DFT results

DFT (r2SCAN) gives interstitial K at the perfect screw dislocation in Si in Fd-3m (Burgers vector 1/2⟨110⟩, line along ⟨110⟩, core structure: glide set, reconstructed with a double period, one defect per 15.4 Å of line) a K nearest-neighbour distance at the dislocation core (q = +1) of 3.00 Å, a Loewdin partial charge of the potassium atom at the dislocation core, for overall defect charge +1 of 0.84 e, a distance r from the core center, most stable site, charge state +1 of 3.1 Å and a Voronoi excess volume, before segregation, of its most favourable core site at charge +1 of 2.0 %.